DFT results

According to PBEsol on rescaled r2SCAN geometries, interstitial C paired with W substituting for Mo in Mo (Im-3m, #229) (108-site supercell, 1.96 Å apart, sharing 4 host neighbours, C beside 5 Mo) (remark: not checked against measurements) has an E_bind (> 0 attractive, < 0 repulsive) of -0.096 eV.
At the RPBE on rescaled r2SCAN geometries level, Al on one Ru site paired with F displaced from the center of a second, vacant Ru site in hexagonal Ru (ruthenium metal) (P63/mmc) (96-site supercell, pair separation 3.46 Å, lattice-site separation 3.79 Å, 2 common host neighbors, F coordinated by 3 Ru) (remark: the same calculation in r2SCAN missed its lab check on indium's pairs in Cu and Ag; may include binding to the vacancy beside F; the interaction reaches far, so further shells and periodic images may matter) shows an E_bind (> 0 attractive, < 0 repulsive) of -0.043 eV.
According to RPBE on rescaled r2SCAN geometries, the Ti-N pair (Ti on Co's site and interstitial N) in Co (Fm-3m) (108-site supercell, 1.93 Å apart, sharing 4 host neighbours, N beside 5 Co) (remark: not checked against measurements) has an E_bind (> 0 attractive, < 0 repulsive) of 0.372 eV.
At the RPBE on rescaled r2SCAN geometries level, interstitial O paired with W substituting for Al in Al (Fm-3m, #225) (108-site supercell, 4.31 Å apart, sharing 1 host neighbour, O beside 4 Al) (remark: not checked against measurements; may not be converged with the k-mesh) shows an E_bind (> 0 attractive, < 0 repulsive) of 0.038 eV.